crystal, system, functional, remark, result
product complex of the gas-phase ligand exchange Cu(Me-amd) + Si2H6 → CuH + CH3NC(CH3)N(CH3)SiH2SiH3, "singlet; Me-amd: N,N'-dimethylacetamidinate", PW6B95-D3(BJ)//ωB97X-D3(BJ), not checked against measurements, H − H(separated reactants) at 298 K -142.9 kJ/mol
zinc-blende SiC, Ag_C defect, r²SCAN with HSE06 band edges, a further charge may be stable, "maximum stable charge state, q_max 3 e; minimum stable charge state 0.00 e"